Simulation summary

At the r2SCAN level, YAlSe3 (P21/c) shows a net moment of 0.00 μB per atom.

According to r²SCAN+rVV10, Sc2SiSe (I41/amd) (temperature: 300, grain: 20) has a share of the heat-carrying phonons' scattering that is by four-phonon collisions at 300 K by the Boltzmann equation in r2SCAN of 8.8 % and a free path beyond which half of the heat is carried at 300 K by the Boltzmann equation in r2SCAN of 34.7 nm.